crystal; symmetry; method; result
La4Ni3PdZn2; Cm; GGA-PBEsol; "avg. distance from Ni to its 10 NNs 2.859 Å; avg. distance from Pd to its 10 NNs 2.910 Å"
Ni3PdGe4; Cc; r2SCAN meta-GGA; "avg. distance from Ni to its 10 NNs 2.601 Å; avg. distance from Pd to its 10 NNs 2.640 Å"
Zr2CoNi2PdGe3; Amm2; r2SCAN meta-GGA; avg. distance from Ni to its 10 NNs 2.655 Å